NaBC$_{4}$N$_{4}$ (Fd-3m) | DFT-r2SCAN | theoretical least direct gap: 7.08 eV
RbH$_{2}$SeI (Pmma) | DFT-HSE06 | theoretical least direct gap: 4.56 eV | theoretical band gap with spin-orbit coupling: 4.36 eV | theoretical least direct gap with spin-orbit coupling: 4.36 eV
SrBiTaO$_{6}$ (P-31c) | DFT-HSE06 | theoretical least direct gap: 3.19 eV | theoretical band gap with spin-orbit coupling: 3.13 eV | theoretical least direct gap with spin-orbit coupling: 3.21 eV
FrTlCuF6 (Imma) | DFT-HSE06 | theoretical least direct gap: 3.10 eV | theoretical band gap with spin-orbit coupling: 3.10 eV
Fr$_{2}$NpO$_{3}$ (Cmc2$_{1}$) | DFT-HSE06 | theoretical least direct gap: 2.50 eV
alpha-Mg$_{2}$P$_{2}$O$_{7}$ | DFT-r2SCAN | theoretical least direct gap: 6.17 eV
Tl$_{2}$CuI$_{2}$F$_{2}$ (P-1) | DFT-HSE06 | theoretical least direct gap: 1.83 eV | theoretical band gap with spin-orbit coupling: 1.52 eV
MgV$_{2}$Rh$_{3}$Sb$_{3}$ (Cc) | DFT-HSE06 | theoretical least direct gap: 1.18 eV | theoretical band gap with spin-orbit coupling: 1.15 eV | theoretical least direct gap with spin-orbit coupling: 1.17 eV
SrCaSn$_{2}$Br$_{8}$ (P2/m) | DFT-HSE06 | theoretical least direct gap: 3.25 eV | theoretical band gap with spin-orbit coupling: 3.17 eV | theoretical least direct gap with spin-orbit coupling: 3.17 eV
La(CO$_{3}$)(OH) (P2$_{1}$2$_{1}$2$_{1}$) | DFT-HSE06 | theoretical least direct gap: 7.32 eV | theoretical band gap with spin-orbit coupling: 7.31 eV
NaAtO$_{2}$F$_{2}$ (Cmcm) | DFT-HSE06 | theoretical least direct gap: 5.51 eV | theoretical band gap with spin-orbit coupling: 4.61 eV | theoretical least direct gap with spin-orbit coupling: 4.84 eV
V4O5F7 (P1) | DFT-HSE06 | theoretical least direct gap: 3.13 eV